Simulation summary

scalar-relativistic LDA run on an isolated pair of neutral Ga and Ru atoms, lowest electronic state found, classical scattering by the repulsive part of the potential, by centre-of-mass energy (remark: not checked against measurements) finished: momentum transfer cross-section σ_mt at a collision energy of 100 eV = 4.16 Å², momentum transfer cross-section σ_mt at a collision energy of 300 eV = 2.64 Å², momentum transfer cross-section σ_mt at a collision energy of 1000 eV = 1.45 Å², momentum transfer cross-section σ_mt at a collision energy of 3000 eV = 0.789 Å²
scalar-relativistic PBE0 run on isolated system of one neutral rhodium atom and one neutral tellurium atom, lowest electronic state found, classical scattering, repulsive part of the potential, vs. center-of-mass energy (remark: not checked against measurements) finished: momentum transfer cross-section σ_mt at a collision energy of 100 eV = 5.32 Å², momentum transfer cross-section σ_mt at a collision energy of 300 eV = 3.50 Å², momentum transfer cross-section σ_mt at a collision energy of 1000 eV = 1.96 Å², momentum transfer cross-section σ_mt at a collision energy of 3000 eV = 1.07 Å²
scalar-relativistic PBE0 run on isolated system of one neutral lead atom and one neutral bismuth atom, lowest electronic state found, classical scattering, repulsive part of the potential, vs. center-of-mass energy (remark: not checked against measurements) finished: momentum transfer cross-section σ_mt at a collision energy of 100 eV = 6.44 Å², momentum transfer cross-section σ_mt at a collision energy of 300 eV = 4.33 Å², momentum transfer cross-section σ_mt at a collision energy of 1000 eV = 2.58 Å², momentum transfer cross-section σ_mt at a collision energy of 3000 eV = 1.48 Å²
scalar-relativistic ωB97M-V run on isolated system of one neutral sodium atom and one neutral lead atom, lowest electronic state found, classical scattering, repulsive part of the potential, vs. center-of-mass energy (remark: not checked against measurements) finished: momentum transfer cross-section σ_mt at a collision energy of 100 eV = 3.98 Å², momentum transfer cross-section σ_mt at a collision energy of 300 eV = 2.41 Å², momentum transfer cross-section σ_mt at a collision energy of 1000 eV = 1.22 Å², momentum transfer cross-section σ_mt at a collision energy of 3000 eV = 0.606 Å²
scalar-relativistic CCSD(T) run on isolated system of one neutral beryllium atom and one neutral vanadium atom, lowest electronic state found, classical scattering, repulsive part of the potential, vs. center-of-mass energy (remark: not checked against measurements; less sure, as one determinant describes the pair poorly) finished: momentum transfer cross-section σ_mt at a collision energy of 100 eV = 1.73 Å², momentum transfer cross-section σ_mt at a collision energy of 300 eV = 0.898 Å², momentum transfer cross-section σ_mt at a collision energy of 1000 eV = 0.362 Å², momentum transfer cross-section σ_mt at a collision energy of 3000 eV = 0.138 Å²
scalar-relativistic LDA run on isolated system of one neutral yttrium atom and one neutral indium atom, lowest electronic state found, classical scattering, repulsive part of the potential, vs. center-of-mass energy (remark: not checked against measurements) finished: momentum transfer cross-section σ_mt at a collision energy of 100 eV = 5.20 Å², momentum transfer cross-section σ_mt at a collision energy of 300 eV = 3.23 Å², momentum transfer cross-section σ_mt at a collision energy of 1000 eV = 1.82 Å², momentum transfer cross-section σ_mt at a collision energy of 3000 eV = 0.965 Å²
scalar-relativistic MP2 run on an isolated pair of neutral Ni and Zr atoms, lowest electronic state found, classical scattering by the repulsive part of the potential, by centre-of-mass energy (remark: not checked against measurements; less sure, as one determinant describes the pair poorly; far from CCSD(T), as second order isn't enough) finished: momentum transfer cross-section σ_mt at a collision energy of 100 eV = 3.63 Å², momentum transfer cross-section σ_mt at a collision energy of 300 eV = 2.36 Å², momentum transfer cross-section σ_mt at a collision energy of 1000 eV = 1.36 Å², momentum transfer cross-section σ_mt at a collision energy of 3000 eV = 0.723 Å²
scalar-relativistic Hartree-Fock run on isolated system of one neutral rhenium atom and one neutral lead atom, lowest electronic state found, classical scattering, repulsive part of the potential, vs. center-of-mass energy (remark: not checked against measurements) finished: momentum transfer cross-section σ_mt at a collision energy of 100 eV = 6.23 Å², momentum transfer cross-section σ_mt at a collision energy of 300 eV = 3.99 Å², momentum transfer cross-section σ_mt at a collision energy of 1000 eV = 2.33 Å², momentum transfer cross-section σ_mt at a collision energy of 3000 eV = 1.35 Å²
scalar-relativistic ωB97M-V run on isolated system of one neutral argon atom and one neutral calcium atom, lowest electronic state found, classical scattering, repulsive part of the potential, vs. center-of-mass energy (remark: not checked against measurements) finished: momentum transfer cross-section σ_mt at a collision energy of 100 eV = 3.76 Å², momentum transfer cross-section σ_mt at a collision energy of 300 eV = 2.06 Å², momentum transfer cross-section σ_mt at a collision energy of 1000 eV = 0.934 Å², momentum transfer cross-section σ_mt at a collision energy of 3000 eV = 0.405 Å²
scalar-relativistic Hartree-Fock run on isolated system of one neutral gold atom and one neutral bismuth atom, lowest electronic state found, classical scattering, repulsive part of the potential, vs. center-of-mass energy (remark: not checked against measurements) finished: momentum transfer cross-section σ_mt at a collision energy of 100 eV = 6.33 Å², momentum transfer cross-section σ_mt at a collision energy of 300 eV = 4.23 Å², momentum transfer cross-section σ_mt at a collision energy of 1000 eV = 2.49 Å², momentum transfer cross-section σ_mt at a collision energy of 3000 eV = 1.43 Å²
scalar-relativistic r2SCAN run on isolated system of one neutral antimony atom and one neutral tantalum atom, lowest electronic state found, classical scattering, repulsive part of the potential, vs. center-of-mass energy (remark: not checked against measurements) finished: momentum transfer cross-section σ_mt at a collision energy of 100 eV = 5.64 Å², momentum transfer cross-section σ_mt at a collision energy of 300 eV = 3.63 Å², momentum transfer cross-section σ_mt at a collision energy of 1000 eV = 2.07 Å², momentum transfer cross-section σ_mt at a collision energy of 3000 eV = 1.17 Å²
scalar-relativistic MP2 run on isolated system of one neutral lanthanum atom and one neutral gold atom, lowest electronic state found, classical scattering, repulsive part of the potential, vs. center-of-mass energy (remark: not checked against measurements) finished: momentum transfer cross-section σ_mt at a collision energy of 100 eV = 5.71 Å², momentum transfer cross-section σ_mt at a collision energy of 300 eV = 3.84 Å², momentum transfer cross-section σ_mt at a collision energy of 1000 eV = 2.29 Å², momentum transfer cross-section σ_mt at a collision energy of 3000 eV = 1.29 Å²
scalar-relativistic r2SCAN run on isolated system of one neutral bromine atom and one neutral rhenium atom, lowest electronic state found, classical scattering, repulsive part of the potential, vs. center-of-mass energy (remark: not checked against measurements) finished: momentum transfer cross-section σ_mt at a collision energy of 100 eV = 4.88 Å², momentum transfer cross-section σ_mt at a collision energy of 300 eV = 3.16 Å², momentum transfer cross-section σ_mt at a collision energy of 1000 eV = 1.78 Å², momentum transfer cross-section σ_mt at a collision energy of 3000 eV = 0.989 Å²
scalar-relativistic PBE0 run on isolated system of one neutral scandium atom and one neutral chromium atom, lowest electronic state found, classical scattering, repulsive part of the potential, vs. center-of-mass energy (remark: not checked against measurements) finished: momentum transfer cross-section σ_mt at a collision energy of 100 eV = 2.98 Å², momentum transfer cross-section σ_mt at a collision energy of 300 eV = 1.81 Å², momentum transfer cross-section σ_mt at a collision energy of 1000 eV = 0.973 Å², momentum transfer cross-section σ_mt at a collision energy of 3000 eV = 0.467 Å²
scalar-relativistic LDA run on isolated system of one neutral nitrogen atom and one neutral iron atom, lowest electronic state found, classical scattering, repulsive part of the potential, vs. center-of-mass energy (remark: not checked against measurements) finished: momentum transfer cross-section σ_mt at a collision energy of 100 eV = 1.78 Å², momentum transfer cross-section σ_mt at a collision energy of 300 eV = 1.09 Å², momentum transfer cross-section σ_mt at a collision energy of 1000 eV = 0.540 Å², momentum transfer cross-section σ_mt at a collision energy of 3000 eV = 0.226 Å²
scalar-relativistic PBE0 run on an isolated pair of neutral Kr and Lu atoms, lowest electronic state found, classical scattering by the repulsive part of the potential, by centre-of-mass energy (remark: not checked against measurements) finished: momentum transfer cross-section σ_mt at a collision energy of 100 eV = 5.12 Å², momentum transfer cross-section σ_mt at a collision energy of 300 eV = 3.17 Å², momentum transfer cross-section σ_mt at a collision energy of 1000 eV = 1.75 Å², momentum transfer cross-section σ_mt at a collision energy of 3000 eV = 0.976 Å²
scalar-relativistic PBE0 run on isolated system of one neutral beryllium atom and one neutral molybdenum atom, lowest electronic state found, classical scattering, repulsive part of the potential, vs. center-of-mass energy (remark: not checked against measurements) finished: momentum transfer cross-section σ_mt at a collision energy of 100 eV = 2.20 Å², momentum transfer cross-section σ_mt at a collision energy of 300 eV = 1.20 Å², momentum transfer cross-section σ_mt at a collision energy of 1000 eV = 0.532 Å², momentum transfer cross-section σ_mt at a collision energy of 3000 eV = 0.216 Å²
scalar-relativistic PBE0 run on an isolated pair of neutral V and Au atoms, lowest electronic state found, classical scattering by the repulsive part of the potential, by centre-of-mass energy (remark: not checked against measurements) finished: momentum transfer cross-section σ_mt at a collision energy of 100 eV = 4.33 Å², momentum transfer cross-section σ_mt at a collision energy of 300 eV = 2.77 Å², momentum transfer cross-section σ_mt at a collision energy of 1000 eV = 1.58 Å², momentum transfer cross-section σ_mt at a collision energy of 3000 eV = 0.856 Å²
scalar-relativistic PBE0 run on isolated system of one neutral nickel atom and one neutral technetium atom, lowest electronic state found, classical scattering, repulsive part of the potential, vs. center-of-mass energy (remark: not checked against measurements) finished: momentum transfer cross-section σ_mt at a collision energy of 100 eV = 3.71 Å², momentum transfer cross-section σ_mt at a collision energy of 300 eV = 2.39 Å², momentum transfer cross-section σ_mt at a collision energy of 1000 eV = 1.37 Å², momentum transfer cross-section σ_mt at a collision energy of 3000 eV = 0.744 Å²
scalar-relativistic CCSD(T) run on isolated system of one neutral vanadium atom and one neutral thallium atom, lowest electronic state found, classical scattering, repulsive part of the potential, vs. center-of-mass energy (remark: not checked against measurements) finished: momentum transfer cross-section σ_mt at a collision energy of 100 eV = 4.83 Å²
scalar-relativistic CCSD(T) run on an isolated pair of neutral Mn and In atoms, lowest electronic state found, classical scattering by the repulsive part of the potential, by centre-of-mass energy (remark: not checked against measurements; less sure, as one determinant describes the pair poorly) finished: momentum transfer cross-section σ_mt at a collision energy of 100 eV = 4.49 Å², momentum transfer cross-section σ_mt at a collision energy of 300 eV = 2.70 Å², momentum transfer cross-section σ_mt at a collision energy of 1000 eV = 1.43 Å², momentum transfer cross-section σ_mt at a collision energy of 3000 eV = 0.762 Å²
scalar-relativistic r2SCAN run on isolated system of one neutral lithium atom and one neutral boron atom, lowest electronic state found, classical scattering, repulsive part of the potential, vs. center-of-mass energy (remark: not checked against measurements) finished: momentum transfer cross-section σ_mt at a collision energy of 100 eV = 0.726 Å², momentum transfer cross-section σ_mt at a collision energy of 300 eV = 0.301 Å², momentum transfer cross-section σ_mt at a collision energy of 1000 eV = 0.0864 Å², momentum transfer cross-section σ_mt at a collision energy of 3000 eV = 0.0208 Å²
scalar-relativistic r2SCAN run on isolated system of one neutral silver atom and one neutral lead atom, lowest electronic state found, classical scattering, repulsive part of the potential, vs. center-of-mass energy (remark: not checked against measurements) finished: momentum transfer cross-section σ_mt at a collision energy of 100 eV = 5.80 Å², momentum transfer cross-section σ_mt at a collision energy of 300 eV = 3.84 Å², momentum transfer cross-section σ_mt at a collision energy of 1000 eV = 2.21 Å², momentum transfer cross-section σ_mt at a collision energy of 3000 eV = 1.24 Å²
scalar-relativistic Hartree-Fock run on isolated system of one neutral strontium atom and one neutral xenon atom, lowest electronic state found, classical scattering, repulsive part of the potential, vs. center-of-mass energy (remark: not checked against measurements) finished: momentum transfer cross-section σ_mt at a collision energy of 100 eV = 6.40 Å², momentum transfer cross-section σ_mt at a collision energy of 300 eV = 3.70 Å², momentum transfer cross-section σ_mt at a collision energy of 1000 eV = 1.92 Å², momentum transfer cross-section σ_mt at a collision energy of 3000 eV = 1.01 Å²
scalar-relativistic ωB97M-V run on an isolated pair of neutral Be and Cl atoms, lowest electronic state found, classical scattering by the repulsive part of the potential, by centre-of-mass energy (remark: not checked against measurements) finished: momentum transfer cross-section σ_mt at a collision energy of 100 eV = 1.81 Å², momentum transfer cross-section σ_mt at a collision energy of 300 eV = 0.839 Å², momentum transfer cross-section σ_mt at a collision energy of 1000 eV = 0.326 Å², momentum transfer cross-section σ_mt at a collision energy of 3000 eV = 0.111 Å²
scalar-relativistic r2SCAN run on isolated system of one neutral phosphorus atom and one neutral indium atom, lowest electronic state found, classical scattering, repulsive part of the potential, vs. center-of-mass energy (remark: not checked against measurements) finished: momentum transfer cross-section σ_mt at a collision energy of 100 eV = 3.87 Å², momentum transfer cross-section σ_mt at a collision energy of 300 eV = 2.37 Å², momentum transfer cross-section σ_mt at a collision energy of 1000 eV = 1.25 Å², momentum transfer cross-section σ_mt at a collision energy of 3000 eV = 0.600 Å²
scalar-relativistic PBE0 run on an isolated pair of neutral C and In atoms, lowest electronic state found, classical scattering by the repulsive part of the potential, by centre-of-mass energy (remark: not checked against measurements) finished: momentum transfer cross-section σ_mt at a collision energy of 100 eV = 2.68 Å², momentum transfer cross-section σ_mt at a collision energy of 300 eV = 1.54 Å², momentum transfer cross-section σ_mt at a collision energy of 1000 eV = 0.747 Å², momentum transfer cross-section σ_mt at a collision energy of 3000 eV = 0.325 Å²
scalar-relativistic ωB97M-V run on an isolated pair of neutral Mg and Lu atoms, lowest electronic state found, classical scattering by the repulsive part of the potential, by centre-of-mass energy (remark: not checked against measurements) finished: momentum transfer cross-section σ_mt at a collision energy of 100 eV = 3.85 Å², momentum transfer cross-section σ_mt at a collision energy of 300 eV = 2.19 Å², momentum transfer cross-section σ_mt at a collision energy of 1000 eV = 1.12 Å², momentum transfer cross-section σ_mt at a collision energy of 3000 eV = 0.561 Å²
scalar-relativistic MP2 run on isolated system of one neutral magnesium atom and one neutral germanium atom, lowest electronic state found, classical scattering, repulsive part of the potential, vs. center-of-mass energy (remark: not checked against measurements) finished: momentum transfer cross-section σ_mt at a collision energy of 100 eV = 3.02 Å², momentum transfer cross-section σ_mt at a collision energy of 300 eV = 1.76 Å², momentum transfer cross-section σ_mt at a collision energy of 1000 eV = 0.863 Å², momentum transfer cross-section σ_mt at a collision energy of 3000 eV = 0.395 Å²
scalar-relativistic ωB97M-V run on isolated system of one neutral nitrogen atom and one neutral bromine atom, lowest electronic state found, classical scattering, repulsive part of the potential, vs. center-of-mass energy (remark: not checked against measurements) finished: momentum transfer cross-section σ_mt at a collision energy of 100 eV = 2.52 Å², momentum transfer cross-section σ_mt at a collision energy of 300 eV = 1.47 Å², momentum transfer cross-section σ_mt at a collision energy of 1000 eV = 0.669 Å², momentum transfer cross-section σ_mt at a collision energy of 3000 eV = 0.292 Å²
scalar-relativistic LDA run on isolated system of one neutral rhodium atom and one neutral antimony atom, lowest electronic state found, classical scattering, repulsive part of the potential, vs. center-of-mass energy (remark: not checked against measurements) finished: momentum transfer cross-section σ_mt at a collision energy of 100 eV = 5.24 Å², momentum transfer cross-section σ_mt at a collision energy of 300 eV = 3.44 Å², momentum transfer cross-section σ_mt at a collision energy of 1000 eV = 1.93 Å², momentum transfer cross-section σ_mt at a collision energy of 3000 eV = 1.06 Å²
scalar-relativistic ωB97M-V run on isolated system of one neutral lanthanum atom and one neutral iridium atom, lowest electronic state found, classical scattering, repulsive part of the potential, vs. center-of-mass energy (remark: not checked against measurements) finished: momentum transfer cross-section σ_mt at a collision energy of 100 eV = 5.36 Å², momentum transfer cross-section σ_mt at a collision energy of 300 eV = 3.72 Å², momentum transfer cross-section σ_mt at a collision energy of 1000 eV = 2.24 Å², momentum transfer cross-section σ_mt at a collision energy of 3000 eV = 1.27 Å²